{"compound": "Sr2CdSi", "space_group": "Amm2, No. 38", "method": "PBEsol+SOC", "density of states within about 0.4 eV of the Fermi level [states/eV per atom]": 0.725}
{"compound": "cubic perovskite BaNbO3", "space_group": "Pm-3m, No. 221", "method": "DFT-PBEsol", "density of states within about 0.4 eV of the Fermi level [states/eV per atom]": 0.244}
{"compound": "Ta2Zn3Pt3", "space_group": "Pmm2, No. 25", "system": "superlattice with a 1 + 1 repeat", "method": "DFT (LDA)", "density of states within about 0.4 eV of the Fermi level [states/eV per atom]": 0.533}
{"compound": "AgAu", "space_group": "Pbcm, No. 57", "system": "superlattice with a 2 + 2 repeat", "method": "DFT (LDA)", "density of states within about 0.4 eV of the Fermi level [states/eV per atom]": 0.297}
{"compound": "Ti2Mn", "space_group": "I4/mmm", "method": "AM05", "density of states within about 0.4 eV of the Fermi level [states/eV per atom]": 1.387}
{"compound": "W4RuRhAg2", "space_group": "Pmma, No. 51", "system": "superlattice with a 2 + 2 repeat", "method": "rVV10", "density of states within about 0.4 eV of the Fermi level [states/eV per atom]": 0.756}
{"compound": "TaMoMnGe", "space_group": "F-43m, No. 216", "method": "TM", "density of states within about 0.4 eV of the Fermi level [states/eV per atom]": 0.634, "spin polarisation near the Fermi level [%]": -67.91, "largest spin moment on one atom [μB]": 1.652}
{"compound": "ordered Ba0.5Sr0.5AuSi", "space_group": "P-6m2, No. 187", "system": "superlattice with a 2 + 2 repeat", "method": "DFT-PBEsol", "density of states within about 0.4 eV of the Fermi level [states/eV per atom]": 0.598}
{"compound": "Al6BiSbTe4", "space_group": "P4/mmm", "system": "1 + 1 superlattice", "method": "DFT (LDA)", "density of states within about 0.4 eV of the Fermi level [states/eV per atom]": 0.352}
{"compound": "Ba2Ag4Zn2SiGe", "space_group": "Pmm2", "system": "1 + 1 superlattice", "method": "DFT (r2SCAN)", "density of states within about 0.4 eV of the Fermi level [states/eV per atom]": 0.316}
{"compound": "MoAl5", "space_group": "P6_322, No. 182", "method": "hybrid DFT (HSE06)", "density of states within about 0.4 eV of the Fermi level [states/eV per atom]": 0.150}
{"compound": "BaNi2Ga", "space_group": "R-3m, No. 166", "method": "DFT-PBEsol", "density of states within about 0.4 eV of the Fermi level [states/eV per atom]": 0.679}
{"compound": "V5Ru", "space_group": "Cmmm", "method": "hybrid DFT (HSE06)", "density of states within about 0.4 eV of the Fermi level [states/eV per atom]": 0.709}
{"compound": "ordered MgAu2Al0.5Ga0.5", "space_group": "P-3m1, No. 164", "system": "superlattice with a 1 + 1 repeat", "method": "DFT-PBEsol", "density of states within about 0.4 eV of the Fermi level [states/eV per atom]": 0.223}
{"compound": "Cu3In", "space_group": "I4/mmm, No. 139", "method": "PBEsol+SOC", "density of states within about 0.4 eV of the Fermi level [states/eV per atom]": 0.285}
{"compound": "HfRh", "space_group": "Pm-3m, No. 221", "method": "hybrid DFT (HSE06)", "density of states within about 0.4 eV of the Fermi level [states/eV per atom]": 0.603}